Task: estimate the r2SCAN result for Ca3Pd5In6 [#59].
Answer: DOS(E_F) 0.49 per eV per atom

Task: estimate the r2SCAN result for HfTi2Te [#62].
Answer: DOS(E_F) 0.80 per eV per atom

Q: What does r2SCAN+rVV10 give for Sn3S4 [#166]?
A: The DOS(E_F) is 0.28 per eV per atom.

Q: What does r2SCAN+rVV10 give for Pd2IrSe6 [C2/m]?
A: The DOS(E_F) is 0.24 per eV per atom.

Q: What does r2SCAN give for L12 LaPd3 [Pm-3m]?
A: The DOS(E_F) is 0.23 per eV per atom.

Q: What does r2SCAN+rVV10 give for In2GaBi [#11]?
A: The DOS(E_F) is 0.42 per eV per atom.

Task: estimate the r2SCAN result for HfAgZn11 [#12].
Answer: DOS(E_F) 0.20 per eV per atom

Q: What does r2SCAN give for BaSr2In2 [#127]?
A: The DOS(E_F) is 0.58 per eV per atom.

Q: What does r2SCAN give for CaZn5 [#63]?
A: The DOS(E_F) is 0.35 per eV per atom.

Task: estimate the r2SCAN result for BaMg3Ga2 [#12].
Answer: DOS(E_F) 0.43 per eV per atom

Task: estimate the r2SCAN+rVV10 result for CuAsS [#166].
Answer: DOS(E_F) 0.66 per eV per atom

Task: estimate the r2SCAN result for BaZnIn2Sn [#107].
Answer: DOS(E_F) 0.21 per eV per atom

Q: What does r2SCAN give for Mn2AlSi [Pmmm]?
A: The DOS(E_F) is 0.38 per eV per atom.

Q: What does r2SCAN give for Sc3Ir6Si5 [#59]?
A: The DOS(E_F) is 0.36 per eV per atom.

Q: What does r2SCAN give for SrMg2ZnGe [#107]?
A: The DOS(E_F) is 0.30 per eV per atom.

Task: estimate the r2SCAN result for Ti4ZnPN2 [#187].
Answer: DOS(E_F) 0.38 per eV per atom

Task: estimate the r2SCAN result for Ta2B [#140].
Answer: DOS(E_F) 0.44 per eV per atom

Task: estimate the r2SCAN result for Ba2Pt6SnAs [#12].
Answer: DOS(E_F) 0.32 per eV per atom

Q: What does r2SCAN give for TiPtZnAl [#216]?
A: The DOS(E_F) is 0.48 per eV per atom.

Task: estimate the r2SCAN result for MgTi2CoIr2Al2 [#115].
Answer: DOS(E_F) 0.42 per eV per atom

Task: estimate the r2SCAN result for Sr2Cu4InGa3 [#115].
Answer: DOS(E_F) 0.45 per eV per atom

Task: estimate the r2SCAN result for Ba4Cu3Ga [#25].
Answer: DOS(E_F) 0.87 per eV per atom

Q: What does r2SCAN give for RbCoMnSe3 [#11]?
A: The DOS(E_F) is 0.18 per eV per atom.

Task: estimate the r2SCAN result for Sc12Ni6Ga [#204].
Answer: DOS(E_F) 0.88 per eV per atom